Formula; Theory; Binding energy per unit area [meV/Å^2]; d_int [angstrom]; Interface dipole [eV]
ZrSSe/WS2 heterobilayer; r²SCAN+rVV10; 15.7; 3.36; 0.0682
SnS/SnSe heterobilayer; r²SCAN+rVV10; 22.5; 3.24; -0.0309